r2SCAN+rVV10 gives the Cl2Li5PSe4 (11-2) surface [Cm] a surface energy of 0.42 J/m².
r2SCAN meta-GGA gives the sodium heptafluoroniobate (100) surface [C2/c] a surface energy of 0.30 J/m².
r2SCAN+rVV10 gives the BeTe4Zn3 (310) surface [P-43m] (remark: perhaps lowered by a distortion) a surface energy of 0.62 J/m².
r2SCAN meta-GGA gives the CuSi4Ti2 (151) surface [Cmcm] a surface energy of 1.82 J/m².
r2SCAN meta-GGA predicts that the (100) surface of Sr6SnO8 [Fm-3m] has a surface energy of 0.61 J/m².
r2SCAN+rVV10 predicts that the Ga2MgTe4 (101) surface [I-4] has a surface energy of 0.55 J/m².
Measurements on Fe (Im-3m) find a mean surface energy of 2.1 J/m² (generally measured just below the melting point). r2SCAN+rVV10 predicts that the (310) surface of bcc Fe [Im-3m] has a surface energy of 2.80 J/m².
r2SCAN meta-GGA gives the Ge5Rh3Sc2 (010) surface [C2/c] a surface energy of 1.13 J/m².
r2SCAN+rVV10 gives the AlNaP3Sr2 (001) surface [C2/m] a surface energy of 0.87 J/m².
r2SCAN meta-GGA predicts that the BK2LiO3 (001) surface [C2] has a surface energy of 0.40 J/m².
r2SCAN+rVV10 predicts that the (101) surface of AgCuCdSiTe4 [I-4] has a surface energy of 0.49 J/m².
r2SCAN meta-GGA predicts that the BeSe4Zn3 (331) surface [P-43m] has a surface energy of 0.61 J/m².
r2SCAN meta-GGA predicts that the (11-28) surface of CaGaGe [P63/mmc] has a surface energy of 0.78 J/m².
r2SCAN meta-GGA predicts that the CaO6SrTi2 (010) surface [Pmc2_1] has a surface energy of 1.08 J/m².
r2SCAN meta-GGA gives the CoOs3 (110) surface [Pm-3m] (NSP calculation) a surface energy of 3.17 J/m².
r2SCAN+rVV10 predicts that the Hg2MgSe3 (010) surface [Imm2] has a surface energy of 0.31 J/m².